First-principles data

tetragonal Ca₂MnO₄ (dicalcium manganate) (No. 139) by r2SCAN (remark: not the ground state) => total magnetic moment per atom 0.43 μB/atom
tetragonal CrBaS₂ (No. 129), ε_biax = +3% in the (001) plane, all other strains zero by WC => total magnetic moment per atom 1.00 μB/atom
trigonal VTiHfTe₆ (No. 156), (0001)-plane biaxial strain: -0.8% by r²SCAN+D3(BJ) => total magnetic moment per atom 0.15 μB/atom
Ba3HfMn2O9 (P-3m1), +4.5% shear strain between [0001] and [11-20] by PBEsol => total magnetic moment per atom 0.00 μB/atom
BaVCl6 (R-3), spins parallel by PBEsol => total magnetic moment per atom 0.13 μB/atom
monoclinic PtSnVS₆ (No. 8) by rev-vdW-DF2 => total magnetic moment per atom 0.12 μB/atom
Mn3N (P6322) by PBEsol => total magnetic moment per atom 0.64 μB/atom
rhombohedral ReBaF₆ (No. 166) by r2SCAN => total magnetic moment per atom 0.38 μB/atom
GdCN2F (Cmcm), on the lattice of LaCN2F by M05-2X => total magnetic moment per atom 1.40 μB/atom
tetragonal VSr₂Se₄ (No. 139) by LDA => total magnetic moment per atom 0.16 μB/atom
monoclinic NiCo₂Ru (No. 8), at a pressure of 4 GPa by r2SCAN => total magnetic moment per atom 1.23 μB/atom
MgV2O4 (I41/amd) by CAM-B3LYP => total magnetic moment per atom 0.00 μB/atom
orthorhombic Sn₂Mn₃ (No. 62), [100], [010] shear strain component = +3.6% by HSE06 => total magnetic moment per atom 2.51 μB/atom
tetragonal Zn₃Pt₁₂Cr (No. 123), (001)-plane biaxial strain: -0.5% by LDA (VWN) => total magnetic moment per atom 0.13 μB/atom
trigonal Cu₂UAs₂ (No. 164) by PBEsol => total magnetic moment per atom 0.40 μB/atom
beta-oxygen by PBEsol+D3 => total magnetic moment per atom 1.00 μB/atom
tetragonal AlCo₃Ti₂ (No. 123) by optB88-vdW+SOC => total magnetic moment per atom 0.31 μB/atom
rhombohedral TaGd₆O₁₂ (No. 148) by r2SCAN => total magnetic moment per atom 2.16 μB/atom
monoclinic TaVMg₂N₄ (No. 10) by r2SCAN => total magnetic moment per atom 0.00 μB/atom
hexagonal Pt₃V (No. 194) by HSE06 => total magnetic moment per atom 0.27 μB/atom [experiment: Pt3V (Cu3Au type, Pm-3m): saturation moment per atom = 0.0253 μB (atomically ordered)]
orthorhombic CdCoFe₁₄ (No. 65), (001)-plane biaxial strain: +1.2% by r2SCAN => total magnetic moment per atom 2.46 μB/atom
rhombohedral CrLa₂MgO₆ (No. 148) by PBEsol => total magnetic moment per atom 0.20 μB/atom
orthorhombic CuMnCe₂Si₄ (No. 38) by PBEsol => total magnetic moment per atom 0.16 μB/atom
cubic CoRh₇ (No. 225) by HISS (remark: not the ground state) => total magnetic moment per atom 0.43 μB/atom
hexagonal Fe₃W₂Si (No. 194), uud state by PBEsol => total magnetic moment per atom 0.15 μB/atom
Mn2C (I4/mcm) by PBEsol => total magnetic moment per atom 0.18 μB/atom
rhombohedral Co₄MnTe₆ (No. 148), ε_biax = -3% in the (0001) plane, all other strains zero by HSE06 (remark: not the ground state) => total magnetic moment per atom 0.69 μB/atom
monoclinic C₁₄H₂₄CoN₂O₁₅P₄ (No. 15) by HSE06 (remark: doubtful: the run may have ended in a false, metastable or unconverged electronic or spin state) => total magnetic moment per atom 0.02 μB/atom
cubic Co₂MnGe (No. 225), (111)-plane biaxial strain: +2% by HSE06 => total magnetic moment per atom 1.51 μB/atom [experiment: unstrained Co2MnGe (L21, Fm-3m): saturation moment per atom = 1.28 μB (spontaneous magnetisation at 4.2 or 5 K)]
trigonal PtVS₃Se (No. 156), AFM stacking of FM (0001) layers by rev-vdW-DF2 => total magnetic moment per atom 0.00 μB/atom
cubic VCaO₃ (No. 221), cell parameters taken from SrVO₃ by r2SCAN => total magnetic moment per atom 0.20 μB/atom
cubic Mn₃B₇O₁₃Br, parallel magnetic moments by HSE06 => total magnetic moment per atom 0.62 μB/atom